According to r²SCAN, the (101̄0) facet of hexagonal ScPdP (space group P6̄2m) (film thickness 11.3 Å) has a mean nearest-neighbour distance of 2.522 angstrom, a distance between the top and bottom atomic planes of the slab of 10.08 angstrom and a smallest interatomic separation of 2.439 angstrom.